First-principles data

Compound & System & Functional & Remark & Result \\
\hline
OH-terminated amorphous SiO$_{2}$ (4.1 OH nm⁻²) & reaction O-H* + Hf(NMe2)4 → O-Hf(NMe2)3* + HNMe2 (Hf(NMe2)4 = tetrakis(dimethylamido)hafnium) at a full inhibitor layer of pivalic acid (bound by tBuCOOH + OH* → C5H9O2* + H2O; 2.8 per nm²), A = 1.45 nm² per cell & rev-vdW-DF2//r2SCAN+rVV10 & not checked against measurements; an unconfirmed saddle; one patch of a glass that a learned potential made; the slab has a lower form & apparent barrier (transition state vs. separated reactants) -0.05 eV; ΔE‡ (from the adsorbed state) 0.66 eV \\
amorphous SiCN:H with a hydrogen content of 39 at.% (simulation cell Si$_{36}$N$_{22}$C$_{28}$H$_{54}$) & reaction Si-CH3 + HBr → Si-Br + CH4 of one molecule with one Si-CH3 bond, mean value for 3 representative bonds & rev-vdW-DF2 on r2SCAN+rVV10 geometries & barely checked against measurements; the glass is a bond-switching model; probably about 0.2 eV too low, to judge by coupled cluster on molecules; at some sites a higher saddle may lie on the way & E$_{TS}$ (vs. free gas + empty glass) 0.95 eV; ΔE‡ relative to the molecule's lowest minimum beside the bond 1.11 eV \\
β-Si$_{3}$N$_{4}$(0001) with 6.0 OH/nm² and 6.0 NH/nm² & reaction O-H* + Ru(acac)3 → O-Ru(acac)2* + Hacac (Ru(acac)3 = tris(acetylacetonato)ruthenium), A = 1.50 nm² per cell & rev-vdW-DF2//r2SCAN+rVV10 & r2SCAN+rVV10 missed its lab check on barriers; the saddle covers only part of the step; the slab has a lower form & apparent barrier (transition state vs. separated reactants) 0.31 eV \\
amorphous HfO2 with 6.7 OH per nm² & reaction O-H* + HfCl4 → O-HfCl3* + HCl at a full inhibitor layer of acetylacetone (enol) (bound by Hacac + OH* → C5H7O2* + H2O; 3.3 per nm²), less one molecule per cell,, 1.19 nm² cell & ωB97M-V//r2SCAN+rVV10 & not checked against measurements; from a constrained structure, not a true saddle; one patch of a glass that a learned potential made; the true top may be higher & apparent barrier (transition state vs. separated reactants) -0.70 eV \\